ωB97M-V//r2SCAN+rVV10 run on Cl/Si(001)-(2×1), reaction Ge2H6(g) + Cl* → GeH3* + GeH3Cl(g) (exchange with a surface group; the two bonds swap partners) at a surface Si atom, A = 2.36 nm² per surface cell (remark: not checked against measurements) finished: adsorption energy before reaction (negative if bound) = -0.27 eV, energy of reaction from isolated reactants to isolated products, at the best site identified = 0.05 eV
ωB97M-V//r2SCAN+rVV10 run on α-cristobalite SiO2(101) surface with a single-silanol density of 4.9 nm⁻², reaction O-SiH2(NEt2)* + O → O-SiH(NEt2)* + OH (hydrogen abstraction by a radical; following O-H* + SiH2(NEt2)2 → O-SiH2(NEt2)* + HNEt2; the grafted Si is bonded to one O of the surface), A = 1.63 nm² per surface cell (remark: not checked against measurements) finished: adsorption energy before reaction (negative if bound) = -0.13 eV, net reaction energy including product desorption, from separated reactants to separated products = -0.29 eV